La:ZrO2 in the antipolar Pbca phase, 6.25 cation% La, with compensating V_O on 1.56% of O sites, clamped to the polar phase's (001) plane at 0% biaxial strain, in its own lowest orientation, one quasi-random Zr30La2O63 cell | r2SCAN+rVV10 | crystal volume per cation-sublattice site 34.47 Å3 | in-plane film stress, averaged over the two in-plane directions (tensile > 0) 1.5 GPa
wurtzite GaN with Be on 4.17% of the cation sites and Si on 4.17% of the cation sites, stress-free, one quasi-random Ga44Be2Si2N48 cell, lowest unconstrained path found for polarization reversal in 48 formula units | r2SCAN+rVV10 | volume per cation site at the transition state 22.65 Å3 | c/a at the transition state 1.650 | calculated bandgap (at the transition state) 2.4 eV